Simulation summary

We ran hybrid DFT (HSE06) on HfMoTi<sub>2</sub>Si<sub>4</sub> in Pm and found that its formation energy is -0.66 eV per atom.

We ran DD-RSH-CAM on RbKMg<sub>2</sub>Sb<sub>2</sub> in P4mm and found that its calculated minimum direct band gap is 1.882 eV.

When BaSrAl<sub>4</sub>O<sub>8</sub> in P1 is calculated with MACE-MPA-0 (machine-learned potential), the Debye temperature derived from elastic moduli is 434.7 K.

We ran HSE06+D3(BJ) on AuN2Te in P-1 (remark: doubtful) and found that its hole eff. mass (directional harmonic avg.) is 1.840 m₀.

We ran hybrid DFT (HSE06) on SrMgMnPt<sub>2</sub> in I-4m2 (remark: not the ground state) and found that its bulk modulus is 77 GPa.

We ran HISS on La<sub>2</sub>Co<sub>2</sub>I in P-6m2 and found that its calculated electronic band gap is 0.00 eV.

We ran DFT-PBEsol on Cd4SSe2Te in R3m and found that its atomic volume is 28.6 Å³/atom.

We ran DFT (r2SCAN) on MgZn<sub>4</sub>Se<sub>3</sub>Te<sub>2</sub> in R3m and found that its theoretical density is 5.003 g/cm3, its ⟨d<sub>NN</sub>⟩ is 2.502 Å, its cell parameter a is 4.180 Å, its cell parameter along the c axis is 51.19 Å and its mean distance between the zinc site and the 4 closest atoms is 2.547 Å.

When LiCu<sub>3</sub>SSe in P3m1 is calculated with PET-OMAD-S (machine-learned potential), the formation energy is -0.27 eV per atom.

When MgSc<sub>2</sub>Rh in P4mm (at 6 GPa) is calculated with HISS, the calculated electronic band gap is 0.00 eV.

We ran DFT (LDA) on ScMnCuPt in F-43m and found that its net spin moment is 0.98 Bohr magnetons per atom.

We ran MS-B86bl on Mg<sub>3</sub>Sn<sub>3</sub>S<sub>2</sub>Se<sub>4</sub> in P-3m1 and found that its DOS within ~0.4 eV of E<sub>F</sub> is 0.108 states/eV per atom.

When TaAu in P4/nmm is calculated with DFT (r2SCAN), the calculated electronic band gap is 0.00 eV.

We ran hybrid DFT (HSE06) on In<sub>2</sub>Al<sub>2</sub>SeTe<sub>3</sub> in P3m1 and found that its calculated electronic band gap is 0.83 eV.

We ran GW (G0W0@HSE06) on Rb<sub>2</sub>TlI<sub>3</sub> in Immm ((001) plane strained biaxially by +0.75%) and found that its calculated electronic band gap is 5.52 eV.

We ran HISS on TiOs2Ge in Fm-3m (remark: without LO-TO splitting) and found that its maximum zone-center phonon frequency (no LO-TO splitting) is 292 cm^-1.

When PbSnS<sub>3</sub> in C2/m is calculated with HSEsol, the lowest zone-center optical phonon frequency (negative if imaginary) is -41.82 cm^-1.

When tetrapalladium sulfide in P-42<sub>1</sub>c is calculated with PET-OMat-S (machine-learned potential) (remark: without LO-TO splitting), the maximum zone-center phonon frequency (no LO-TO splitting) is 298 cm^-1.

We ran PET-OMat-S (machine-learned potential) on ordered ZnSe<sub>0.5</sub>Te<sub>0.5</sub> in P4/mmm (remark: without LO-TO splitting) and found that its maximum zone-center phonon frequency (no LO-TO splitting) is 151 cm^-1.

We ran SevenNet-l3i5 (machine-learned potential) on ZrRuRhZn in Pmmm (remark: without LO-TO splitting) and found that its maximum zone-center phonon frequency (no LO-TO splitting) is 233 cm^-1.

When Nb<sub>2</sub>Pt in I4/mcm ((001) plane strained biaxially by +1.6%) is calculated with HISS+SOC, the calculated electronic band gap is 0.00 eV. When unstrained Nb2Pt (P42/mnm) is measured, the band gap is 0 eV (a metal, no gap).

When Sr<sub>2</sub>ZnO<sub>2</sub>I<sub>2</sub> in C2/m is calculated with PET-MAD-S 1.6 (machine-learned potential) (remark: without LO-TO splitting), the maximum zone-center phonon frequency (no LO-TO splitting) is 654 cm^-1.

When AuAl<sub>2</sub>S<sub>3</sub>I in Cm is calculated with RS-DDH, the calculated electronic band gap is 2.65 eV.

We ran DFT-PBEsol on LaNiGe in P-6m2 and found that its bulk modulus is 95 GPa.

When Hf2CrIn in P4/mmm is calculated with DFT (r2SCAN), the atomic volume is 19.0 Å³/atom.

We ran DFT (r2SCAN) on Zr<sub>3</sub>ScCd<sub>4</sub> in I4mm and found that its atomic volume is 22.0 Å³/atom.

When Zr<sub>2</sub>AlC in R-3m (at the lattice parameters of Zr<sub>2</sub>GaC) is calculated with HSEsol, the calculated electronic band gap is 0.00 eV.

We ran hybrid DFT (HSE06) on Ni<sub>3</sub>Pd in I4/mmm (at the lattice parameters of Pt<sub>3</sub>Pd) (remark: doubtful: the run may have ended in a false, metastable or unconverged electronic or spin state; without LO-TO splitting) and found that its maximum zone-center phonon frequency (no LO-TO splitting) is 220 cm^-1.

When InSbS<sub>4</sub> in I-4 is calculated with PET-OMat-S (machine-learned potential), the c<sub>44</sub> is 8.71 GPa, the Poisson's ratio from the Hill-averaged bulk and shear moduli is 0.264, the longitudinal wave speed c<sub>L</sub> in a polycrystal is 2.362 km/s, the shear sound speed (polycrystalline) is 1.337 km/s and the Debye temperature derived from elastic moduli is 141.0 K.

When CdPbSSe in P-6m2 is calculated with hybrid DFT (HSE06), the calculated minimum direct band gap is 1.118 eV.

We ran GFN1-xTB (tight binding) on ordered In<sub>0.6</sub>Al<sub>0.4</sub>P in I-4m2 and found that its bulk modulus is 70 GPa.

We ran TASK on Cd3Sn3Se5Te in P3m1 and found that its calculated electronic band gap is 1.28 eV.